DFT results

When body-centered cubic Sr (r2SCAN structure) is calculated with LAK, the ballistic conductance per unit area across the (001) plane is 0.326 ×10¹⁵ S/m², the ballistic conductance per unit area across the (110) plane is 0.310 ×10¹⁵ S/m² and the ballistic conductance per unit area across the (111) plane is 0.308 ×10¹⁵ S/m². We ran PBEsol on BaAu [Pnma] (r2SCAN structure, axes b < c < a) and found that its ballistic conductance per unit area across the (001) plane is 0.267 ×10¹⁵ S/m², its ballistic conductance per unit area across the (100) plane is 0.261 ×10¹⁵ S/m², its ballistic conductance per unit area across the (010) plane is 0.338 ×10¹⁵ S/m², its ballistic conductance per unit area across the (110) plane is 0.320 ×10¹⁵ S/m², its ballistic conductance per unit area across the (101) plane is 0.271 ×10¹⁵ S/m² and its ballistic conductance per unit area across the (011) plane is 0.312 ×10¹⁵ S/m². We ran PBEsol on PtYAs [No. 194] (r2SCAN structure) and found that its ballistic conductance per unit area across the (0001) plane is 0.317 ×10¹⁵ S/m², its ballistic conductance per unit area across the (10$\bar{1}$0) plane is 0.197 ×10¹⁵ S/m², its ballistic conductance per unit area across the (11$\bar{2}$0) plane is 0.191 ×10¹⁵ S/m² and its ballistic conductance per unit area across the (10$\bar{1}$1) plane is 0.212 ×10¹⁵ S/m². When Ni2Ga [P63/mmc] (r2SCAN structure) is calculated with r2SCAN with spin–orbit coupling (remark: the lattice has imaginary phonons at 295 K in one or more functionals), the ballistic conductance per unit area across the (0001) plane is 0.447 ×10¹⁵ S/m², the ballistic conductance per unit area across the (10$\bar{1}$0) plane is 0.745 ×10¹⁵ S/m², the ballistic conductance per unit area across the (11$\bar{2}$0) plane is 0.719 ×10¹⁵ S/m² and the ballistic conductance per unit area across the (10$\bar{1}$1) plane is 0.646 ×10¹⁵ S/m². We ran r2SCAN on Cu$_5$Lu [No. 216] (r2SCAN structure) and found that its ballistic conductance per unit area across the (001) plane is 0.543 ×10¹⁵ S/m², its ballistic conductance per unit area across the (110) plane is 0.574 ×10¹⁵ S/m² and its ballistic conductance per unit area across the (111) plane is 0.562 ×10¹⁵ S/m². When yuanjiangite (SnAu) is calculated with LAK (remark: not checked against measurements), the ballistic conductance per unit area across the (0001) plane is 0.684 ×10¹⁵ S/m², the ballistic conductance per unit area across the (10$\bar{1}$0) plane is 0.688 ×10¹⁵ S/m², the ballistic conductance per unit area across the (11$\bar{2}$0) plane is 0.700 ×10¹⁵ S/m², the ballistic conductance per unit area across the (10$\bar{1}$1) plane is 0.664 ×10¹⁵ S/m² and the average Sharvin conductance per unit area over all plane orientations is 0.670 ×10¹⁵ S/m². When CsCl-type RhMg [No. 221] is calculated with TASK (remark: not checked against measurements), the ballistic conductance per unit area across the (001) plane is 0.951 ×10¹⁵ S/m², the ballistic conductance per unit area across the (110) plane is 0.969 ×10¹⁵ S/m², the ballistic conductance per unit area across the (111) plane is 1.01 ×10¹⁵ S/m² and the average Sharvin conductance per unit area over all plane orientations is 0.972 ×10¹⁵ S/m². We ran r2SCAN on Au$_2$Lu [No. 139] (r2SCAN structure) and found that its ballistic conductance per unit area across the (001) plane is 0.491 ×10¹⁵ S/m², its ballistic conductance per unit area across the (100) plane is 0.449 ×10¹⁵ S/m², its ballistic conductance per unit area across the (110) plane is 0.478 ×10¹⁵ S/m², its ballistic conductance per unit area across the (101) plane is 0.474 ×10¹⁵ S/m² and its ballistic conductance per unit area across the (111) plane is 0.478 ×10¹⁵ S/m². We ran r2SCAN on rock-salt YAs [Fm-3m] (r2SCAN structure) and found that its ballistic conductance per unit area across the (001) plane is 0.0714 ×10¹⁵ S/m², its ballistic conductance per unit area across the (110) plane is 0.0729 ×10¹⁵ S/m² and its ballistic conductance per unit area across the (111) plane is 0.0742 ×10¹⁵ S/m². When NiLuC$_2$ [No. 38] is calculated with LAK (remark: not checked against measurements; the lattice has imaginary phonons at 295 K in one or more functionals), the ballistic conductance per unit area across the (001) plane is 0.155 ×10¹⁵ S/m², the ballistic conductance per unit area across the (100) plane is 0.584 ×10¹⁵ S/m², the ballistic conductance per unit area across the (010) plane is 0.265 ×10¹⁵ S/m², the ballistic conductance per unit area across the (110) plane is 0.469 ×10¹⁵ S/m², the ballistic conductance per unit area across the (101) plane is 0.509 ×10¹⁵ S/m² and the ballistic conductance per unit area across the (011) plane is 0.230 ×10¹⁵ S/m². We ran r2SCAN with spin–orbit coupling on PtLaSi$_2$ [No. 63] (r2SCAN structure, axes c < a < b) and found that its ballistic conductance per unit area across the (111) plane is 0.449 ×10¹⁵ S/m². When Pt$_3$Sc$_2$Si$_2$ [No. 55] (r2SCAN structure, axes c < a < b) is calculated with HSE06, the ballistic conductance per unit area across the (111) plane is 0.117 ×10¹⁵ S/m². When Ti3B4 [Immm] is calculated with r2SCAN with spin–orbit coupling (remark: not checked against measurements), the ballistic conductance per unit area across the (001) plane is 0.404 ×10¹⁵ S/m², the ballistic conductance per unit area across the (100) plane is 0.723 ×10¹⁵ S/m², the ballistic conductance per unit area across the (010) plane is 0.417 ×10¹⁵ S/m², the ballistic conductance per unit area across the (110) plane is 0.616 ×10¹⁵ S/m², the ballistic conductance per unit area across the (101) plane is 0.712 ×10¹⁵ S/m² and the ballistic conductance per unit area across the (011) plane is 0.421 ×10¹⁵ S/m². When Ga$_3$Co [No. 136] (r2SCAN structure) is calculated with r2SCAN with spin–orbit coupling, the ballistic conductance per unit area across the (001) plane is 0.238 ×10¹⁵ S/m², the ballistic conductance per unit area across the (100) plane is 0.217 ×10¹⁵ S/m², the ballistic conductance per unit area across the (110) plane is 0.204 ×10¹⁵ S/m², the ballistic conductance per unit area across the (101) plane is 0.216 ×10¹⁵ S/m² and the ballistic conductance per unit area across the (111) plane is 0.217 ×10¹⁵ S/m². When RuSb [No. 62] (r2SCAN structure, axes b < a < c) is calculated with r2SCAN, the ballistic conductance per unit area across the (111) plane is 0.664 ×10¹⁵ S/m². When NaSi$_6$ [No. 63] (r2SCAN structure, axes a < b < c) is calculated with LAK, the ballistic conductance per unit area across the (111) plane is 0.422 ×10¹⁵ S/m². We ran r2SCAN on Al$_2$CoY [No. 63] (r2SCAN structure, axes a < c < b) and found that its ballistic conductance per unit area across the (001) plane is 0.554 ×10¹⁵ S/m², its ballistic conductance per unit area across the (100) plane is 0.636 ×10¹⁵ S/m², its ballistic conductance per unit area across the (010) plane is 0.395 ×10¹⁵ S/m², its ballistic conductance per unit area across the (110) plane is 0.617 ×10¹⁵ S/m², its ballistic conductance per unit area across the (101) plane is 0.627 ×10¹⁵ S/m² and its ballistic conductance per unit area across the (011) plane is 0.533 ×10¹⁵ S/m². When ZnPdSc [No. 63] (r2SCAN structure, axes a < c < b) is calculated with r2SCAN, the ballistic conductance per unit area across the (001) plane is 0.595 ×10¹⁵ S/m², the ballistic conductance per unit area across the (100) plane is 0.677 ×10¹⁵ S/m², the ballistic conductance per unit area across the (010) plane is 0.563 ×10¹⁵ S/m², the ballistic conductance per unit area across the (110) plane is 0.671 ×10¹⁵ S/m², the ballistic conductance per unit area across the (101) plane is 0.614 ×10¹⁵ S/m² and the ballistic conductance per unit area across the (011) plane is 0.563 ×10¹⁵ S/m². We ran LAK on In$_3$Mg [No. 221] (remark: not checked against measurements) and found that its ballistic conductance per unit area across the (001) plane is 0.792 ×10¹⁵ S/m², its ballistic conductance per unit area across the (110) plane is 0.801 ×10¹⁵ S/m², its ballistic conductance per unit area across the (111) plane is 0.779 ×10¹⁵ S/m² and its average Sharvin conductance per unit area over all plane orientations is 0.794 ×10¹⁵ S/m². We ran r2SCAN with spin–orbit coupling on Ni$_2$YP$_2$ [No. 139] (r2SCAN structure) and found that its ballistic conductance per unit area across the (001) plane is 0.513 ×10¹⁵ S/m², its ballistic conductance per unit area across the (100) plane is 0.445 ×10¹⁵ S/m², its ballistic conductance per unit area across the (110) plane is 0.438 ×10¹⁵ S/m², its ballistic conductance per unit area across the (101) plane is 0.469 ×10¹⁵ S/m² and its ballistic conductance per unit area across the (111) plane is 0.452 ×10¹⁵ S/m². When C15 Ni$_2$Zr (r2SCAN structure) is calculated with r2SCAN with spin–orbit coupling (remark: the lattice has imaginary phonons at 295 K in one or more functionals), the ballistic conductance per unit area across the (001) plane is 0.660 ×10¹⁵ S/m², the ballistic conductance per unit area across the (110) plane is 0.692 ×10¹⁵ S/m² and the ballistic conductance per unit area across the (111) plane is 0.705 ×10¹⁵ S/m². When Au$_5$Sr [No. 191] is calculated with r2SCAN (remark: not checked against measurements), the ballistic conductance per unit area across the (0001) plane is 0.713 ×10¹⁵ S/m², the ballistic conductance per unit area across the (10$\bar{1}$0) plane is 0.470 ×10¹⁵ S/m², the ballistic conductance per unit area across the (11$\bar{2}$0) plane is 0.488 ×10¹⁵ S/m², the ballistic conductance per unit area across the (10$\bar{1}$1) plane is 0.654 ×10¹⁵ S/m² and the average Sharvin conductance per unit area over all plane orientations is 0.580 ×10¹⁵ S/m². We ran r2SCAN with spin–orbit coupling on beta-ZrSi (r2SCAN structure, axes c < a < b) and found that its ballistic conductance per unit area across the (001) plane is 0.340 ×10¹⁵ S/m², its ballistic conductance per unit area across the (100) plane is 0.300 ×10¹⁵ S/m², its ballistic conductance per unit area across the (010) plane is 0.293 ×10¹⁵ S/m², its ballistic conductance per unit area across the (110) plane is 0.305 ×10¹⁵ S/m², its ballistic conductance per unit area across the (101) plane is 0.300 ×10¹⁵ S/m² and its ballistic conductance per unit area across the (011) plane is 0.343 ×10¹⁵ S/m². When Pd$_2$LuSi [No. 62] (r2SCAN structure, axes c < b < a) is calculated with r2SCAN with spin–orbit coupling, the ballistic conductance per unit area across the (111) plane is 0.244 ×10¹⁵ S/m². When PdHfSi [No. 62] (r2SCAN structure, axes b < a < c) is calculated with HSE06 (remark: its Fermi surface is small, so slight doping could change this greatly), the ballistic conductance per unit area across the (111) plane is 0.0477 ×10¹⁵ S/m². We ran PBEsol on Al$_2$La$_2$I [No. 194] (r2SCAN structure) (remark: without dispersion, so weakly bound layers or chains may lie too far apart) and found that its ballistic conductance per unit area across the (0001) plane is 0.0954 ×10¹⁵ S/m², its ballistic conductance per unit area across the (10$\bar{1}$0) plane is 0.294 ×10¹⁵ S/m², its ballistic conductance per unit area across the (11$\bar{2}$0) plane is 0.300 ×10¹⁵ S/m² and its ballistic conductance per unit area across the (10$\bar{1}$1) plane is 0.288 ×10¹⁵ S/m². When Sn$_2$Ni$_4$Sr [No. 140] (r2SCAN structure) is calculated with r2SCAN with spin–orbit coupling, the ballistic conductance per unit area across the (001) plane is 0.570 ×10¹⁵ S/m², the ballistic conductance per unit area across the (100) plane is 0.399 ×10¹⁵ S/m², the ballistic conductance per unit area across the (110) plane is 0.396 ×10¹⁵ S/m², the ballistic conductance per unit area across the (101) plane is 0.538 ×10¹⁵ S/m² and the ballistic conductance per unit area across the (111) plane is 0.497 ×10¹⁵ S/m². We ran HSE06 on Ag$_2$Sc [No. 139] (r2SCAN structure) and found that its ballistic conductance per unit area across the (001) plane is 0.392 ×10¹⁵ S/m², its ballistic conductance per unit area across the (100) plane is 0.432 ×10¹⁵ S/m², its ballistic conductance per unit area across the (110) plane is 0.483 ×10¹⁵ S/m², its ballistic conductance per unit area across the (101) plane is 0.444 ×10¹⁵ S/m² and its ballistic conductance per unit area across the (111) plane is 0.472 ×10¹⁵ S/m². When B2 RuZr (r2SCAN structure) is calculated with r2SCAN with spin–orbit coupling, the ballistic conductance per unit area across the (001) plane is 0.431 ×10¹⁵ S/m², the ballistic conductance per unit area across the (110) plane is 0.427 ×10¹⁵ S/m² and the ballistic conductance per unit area across the (111) plane is 0.425 ×10¹⁵ S/m². When SnNaS$_2$ [No. 166] (r2SCAN structure) is calculated with r2SCAN with spin–orbit coupling (remark: the lattice has imaginary phonons at 295 K in one or more functionals), the ballistic conductance per unit area across the (0001) plane is 0.255 ×10¹⁵ S/m², the ballistic conductance per unit area across the (10$\bar{1}$0) plane is 0.416 ×10¹⁵ S/m², the ballistic conductance per unit area across the (11$\bar{2}$0) plane is 0.419 ×10¹⁵ S/m² and the ballistic conductance per unit area across the (10$\bar{1}$1) plane is 0.409 ×10¹⁵ S/m². We ran PBEsol on BiCuBa [No. 194] (r2SCAN structure) (remark: without dispersion, so weakly bound layers or chains may lie too far apart; its Fermi surface is small, so slight doping could change this greatly; it has a gap, or nearly one, in some functional, so may be no metal) and found that its ballistic conductance per unit area across the (0001) plane is 0.0190 ×10¹⁵ S/m², its ballistic conductance per unit area across the (10$\bar{1}$0) plane is 0.0318 ×10¹⁵ S/m², its ballistic conductance per unit area across the (11$\bar{2}$0) plane is 0.0322 ×10¹⁵ S/m² and its ballistic conductance per unit area across the (10$\bar{1}$1) plane is 0.0304 ×10¹⁵ S/m². When Zr6CuBi2 [P-62m] (r2SCAN structure) is calculated with PBEsol, the ballistic conductance per unit area across the (0001) plane is 0.624 ×10¹⁵ S/m², the ballistic conductance per unit area across the (10$\bar{1}$0) plane is 0.221 ×10¹⁵ S/m², the ballistic conductance per unit area across the (11$\bar{2}$0) plane is 0.220 ×10¹⁵ S/m² and the ballistic conductance per unit area across the (10$\bar{1}$1) plane is 0.562 ×10¹⁵ S/m².